{"formula": "non-crystalline In-Zn oxide of metal composition In:Zn = 1:1", "case": "O atom (of a hydroxyl; neighbours In at 2.15 Å (which has 6 O), In at 2.23 Å (5 O), In at 2.43 Å (5 O); H at 0.976 Å; 0.98 Å from the defect) at interstitial H (charge -1; as a hydroxyl; nearest metals In at 2.6 Å, In at 2.6 Å, Zn at 2.7 Å, In at 2.7 Å and Zn at 2.7 Å)", "xc": "LAK ΔSCF on r²SCAN geometries", "remark": "a learned potential made the glass; the structure isn't a minimum in HSE06; it may ionize in a larger cell; metals trap two of the electrons, and in HSE06 such forms are almost never as stable as charge +1; includes a lasting rearrangement of the glass; without the cell's charged background, about 0.2 eV higher per unit of positive charge", "core-level O 1s binding-energy shift (relative to its element's mean in the defect-free film) [eV]": 1.84}
{"formula": "the aqueous equilibrium [Sn(H2O)5]²⁺ + C2H6O7P2²⁻ ⇌ [Sn(C2H6O7P2)(H2O)2] + 3 H2O", "case": "ligand, in any protonation state: 1-hydroxyethane-1,1-diphosphonate", "xc": "r²SCAN-D4/SMD//B3LYP-D4 with 12 explicit outer waters", "remark": "the same calculation in ωB97M-V/SMD missed its lab check; the method's mean absolute error on like measurements is 1.9 log units", "log10 of the binding constant at 25 °C": 3.6}
{"formula": "amorphous multicomponent oxide with In, Ga and Zn cations in a mole ratio of 1:1:2", "case": "O atom (bonded to 1 In, 1 Ga and 1 Zn; 3.79 Å from the defect) at interstitial H (charge +1; as a hydroxyl; nearest metals In at 2.5 Å, In at 2.6 Å, Zn at 2.7 Å, In at 2.8 Å and Zn at 2.8 Å)", "xc": "r2SCAN", "remark": "not checked against measurements; a learned potential made the glass; without the cell's charged background, about 0.2 eV higher per unit of positive charge; with the core hole its sign may differ", "initial-state O 1s binding-energy shift (relative to its element's mean in the defect-free film) [eV]": -0.08, "initial-state O 1s binding-energy shift (relative to the same atom without the defect) [eV]": 0.12}
{"formula": "CH3CH(ads) → CH3C(ads) + H(ads) on NiAl(110) with mixed Al/Ni termination", "xc": "rev-vdW-DF2", "remark": "not checked against measurements", "reaction energy (each species adsorbed separately) [eV]": -0.36}
{"formula": "L12 Ag3Mg", "case": "relaxed using the r2SCAN functional", "xc": "LAK + Boltzmann transport with a constant mean free path", "remark": "not checked against measurements", "transverse orbital magnetoresistance Δρ/ρ (averaged over three axes, with field times mean free path at 100 T nm) [%]": 2.5, "transverse orbital magnetoresistance Δρ/ρ (averaged over three axes, with field times mean free path at 1000 T nm) [%]": 40, "longitudinal orbital magnetoresistance Δρ/ρ (averaged over three axes, with field times mean free path at 100 T nm) [%]": 1.1, "longitudinal orbital magnetoresistance Δρ/ρ (averaged over three axes, with field times mean free path at 1000 T nm) [%]": 14}
{"formula": "cubic indium(III) oxide", "case": "Na atom occupying an In lattice site (Na_In), In position of site symmetry C2, charge state 0, defect density 1E20/cm³", "xc": "HSE06 (partly with r²SCAN force constants) + T-matrix and Boltzmann transport", "remark": "the same calculation in r2SCAN missed its lab check", "mean phonon-defect scattering rate (0.5 THz) [ns⁻¹]": 0.079, "mean phonon-defect scattering rate (1 THz) [ns⁻¹]": 1.3, "mean phonon-defect scattering rate (1.5 THz) [ns⁻¹]": 6.9, "mean phonon-defect scattering rate (2 THz) [ns⁻¹]": 25, "mean phonon-defect scattering rate (3 THz) [ns⁻¹]": 68, "mean phonon-defect scattering rate (4 THz) [ns⁻¹]": 92}
{"formula": "the aqueous cleavage of the Ge-Ge bond of GeH2(GeH3)-GeH3 (a cluster model of germanium) by water (helped by NH3)", "case": "3 further explicit waters, etchant at 1 mol/L, direct path with no adduct", "xc": "PBE0-D3(BJ)/SMD//B3LYP-D4", "remark": "this method missed its lab check; the change with temperature is unreliable; ωB97M-V's barriers for Ge and SiGe are far above those from measured etch rates", "log10 of the Eyring rate per bond in s⁻¹ (80 °C, 1 mol/L of etchant)": -8.3}
{"formula": "the reaction Ni(dmap)2(g) + 2/3 Si3H8(g) → NiSi2(s) + CH3N(CH3)CH2C(CH3)O(g) + CH3CHCH2(g) + CH3NCH2(g) + 8/3 H2(g) + H2O(g)", "case": "dmap: 1-dimethylamino-2-propoxide", "xc": "ωB97M(2) with measured sublimation enthalpies and rev-vdW-DF2's formation energy of the solid", "remark": "the same calculation in ωB97M-V missed its lab check", "reaction enthalpy at 298 K [eV]": 0.47}
{"formula": "TiSi2 (titanium disilicide)", "sg": "No. 70", "case": "Cr atom occupying a Si lattice site (Cr_Si), a < b < c", "xc": "r²SCAN + defect scattering theory", "remark": "not checked against measurements; it's magnetic in only some functionals", "residual resistivity in the dilute limit (averaged over directions) [μΩ cm per at.%]": 28.2, "residual resistivity in the dilute limit (along a) [μΩ cm per at.%]": 25.7, "residual resistivity in the dilute limit (along b) [μΩ cm per at.%]": 28.6, "residual resistivity in the dilute limit (along c) [μΩ cm per at.%]": 30.2}
{"formula": "intermetallic MoIr3", "sg": "No. 194", "xc": "RPBE + Boltzmann transport", "remark": "the same calculation in r2SCAN missed its lab check", "phonon-limited resistivity at 373 K (along a) [μΩ cm]": 20.4, "phonon-limited resistivity at 373 K (along c) [μΩ cm]": 19.7, "phonon-limited resistivity at 373 K (averaged over directions) [μΩ cm]": 20.2}
{"formula": "Cr(acac)3 adsorbed on hydroxylated α-Al2O3(0001), with 15.3 bridging OH per nm²", "case": "coverage 0.73 per nm², intact", "xc": "ωB97M-V//r²SCAN+rVV10", "remark": "not checked against measurements", "adsorption energy (negative if bound) [eV]": -1.13}
{"formula": "aqueous half-reaction [Cu(C2O4)2(H2O)]²⁻ + e⁻ ⇌ [Cu(C2O4)2]³⁻ + H2O", "case": "ligand, in any protonation state: oxalate", "xc": "ωB97M-V/SMD//B3LYP-D4 with 12 explicit outer waters", "remark": "the method's mean absolute error on like measurements is 0.19 V", "standard reduction potential vs SHE [V]": -0.43}
{"formula": "α-cristobalite SiO2(101) with 4.9 Q³ silanols/nm²", "case": "C atom (in a molecule with no bond to the surface; bonded to 2 H and 2 C; one of 2 alike) of intact adsorbed BuSH, 0.61 nm⁻² coverage", "xc": "r²SCAN ΔSCF on r²SCAN+rVV10 geometries", "remark": "its lab check passed, but had no case like this", "core-level C 1s binding energy (from the vacuum level of the adsorbate-free surface, calibrated to one measured line) [eV]": 290.24}
{"formula": "clean p(2×2)-reconstructed Si0.5Ge0.5(100) surface with asymmetric dimers", "case": "reaction GeH4 → GeH3* + H*, lateral cell area: 1.22 nm²", "xc": "optB88-vdW//r²SCAN+rVV10", "remark": "r2SCAN+rVV10 missed its lab check on barriers; a lower path may exist; one random arrangement of the alloy", "activation barrier (from the adsorbed state) [eV]": 0.39, "transition-state energy (relative to the separated reactants) [eV]": -0.04}
{"formula": "a Si dangling bond (backed by three C) near the interface of Al2O3 on 4H-SiC(0001)", "case": "0.9 Å into the 4H-SiC from interface 1, the Si face, (0001), of 4H-SiC against Al2O3, total charge +1, reaction: Si-H + H on an anion → bare Si + H2", "xc": "HISS", "remark": "one path at one site in one model; the end was held apart, and is no minimum; the H2 is bound to the site; the same calculation in HSE06 missed its lab check", "reaction energy (final less initial state) [eV]": 1.30}
{"formula": "cleavage of oxygen from surface-bound MoOCl2, with MoCl2 and O both staying adsorbed, on tetragonal MoSi2(112) terminated by silicon", "xc": "r²SCAN+rVV10//rev-vdW-DF2", "remark": "this method puts whole depositions too far uphill", "reaction energy (each species adsorbed separately) [eV]": -0.61}
{"formula": "isolated slab with 5 metal-atom layers built from bulk ferroelectric Pca21 HfO2 in the (111) orientation", "case": "polar axis ∥ c, H2O adsorbed on both sides (4 per side per 45 Å² cell), the positive side losing 1 H⁺ per cell to the negative side", "xc": "r²SCAN+rVV10", "remark": "the same calculation in HSE06 missed its lab check; some molecules are loosely bound and turn easily; sensitive to the arrangement of H; the k-mesh can miss a band edge", "ionisation energy (from the bulk band edge, polarization's positive face) [eV]": 6.23, "ionisation energy (from the bulk band edge, polarization's negative face) [eV]": 5.23}
{"formula": "intermetallic MgHg2", "sg": "No. 139", "xc": "r²SCAN + Boltzmann transport with electron-phonon scattering", "remark": "this method missed its lab check", "phonon-limited resistivity at 295 K (along a) [μΩ cm]": 13.8, "phonon-limited resistivity at 295 K (along c) [μΩ cm]": 22.0, "phonon-limited resistivity at 295 K (from the conductivity's mean over directions) [μΩ cm]": 15.7, "electron mean free path at 295 K, as ρλ over the phonon-limited resistivity [nm]": 8.27}
{"formula": "the gas-phase dissociative ionization e⁻ + TiCl(OMe)2 → TiCl(OMe) + OCH3⁺ (rearranged) + 2 e⁻", "xc": "CCSD(T)//ωB97X-D3(BJ)", "remark": "not checked against measurements", "thermochemical threshold energy at 0 K [eV]": 11.97}
{"formula": "MoS2 (4 layers, AbA CaC AbA BcB polytype)", "case": "atomic planes listed from the bottom, A/B/C for anions and a/b/c for cations", "xc": "rev-vdW-DF2", "remark": "not checked against measurements", "mean electrostatic potential at layer 2's atoms minus layer 1's (from the bottom) [mV]": 70.1, "mean electrostatic potential at layer 3's atoms minus layer 2's (from the bottom) [mV]": -61.9, "mean electrostatic potential at layer 4's atoms minus layer 3's (from the bottom) [mV]": -71.2}
{"formula": "H in place of one Si atom 0.6 Å below the Co/Si-terminated CoSi(100) surface", "case": "H sits at the side of the vacancy, whose formation is included", "xc": "rev-vdW-DF2", "height of H above the clean surface's top atoms [Å]": 0.06, "displacement of H from the lattice site [Å]": 1.39, "distance from H to the nearest Co [Å]": 1.61, "Bader charge of H [e]": -0.23, "largest displacement of a host atom [Å]": 0.08}
{"formula": "cleavage of the Ge–Si bond by aqueous HF2⁻ in the GeH(OH)2-SiH3 cluster model of SiGe", "case": "3 additional explicit water molecules, 1 M etchant, associative pathway, not the lowest path found", "xc": "r²SCAN-D4/SMD//B3LYP-D4", "remark": "this method missed its lab check; ωB97M-V's barriers for Ge and SiGe are far above those from measured etch rates", "Gibbs energy barrier at 25 °C (largest rise from the reactants or any minimum reached first) [kJ/mol]": 133.7}
{"formula": "H3PO4 attack on a Si(CH3)2(NH2)-NHSiH3 cluster representing SiCN with Si–N bond rupture in aqueous medium", "case": "1 M etchant, 3 more waters treated explicitly, associative channel", "xc": "PBE0-D3(BJ)/SMD//B3LYP-D4", "remark": "this method missed its lab check", "Gibbs energy of the product complex relative to the separated reactants (25 °C) [kJ/mol]": -52.6}
{"formula": "gas-phase dissociation BH2(OSiMe3)⁺ → BH2 + OSiMe3⁺ (rearranged)", "xc": "ωB97M-V//ωB97X-D3(BJ)", "remark": "not checked against measurements", "dissociation energy at 0 K [eV]": 2.99}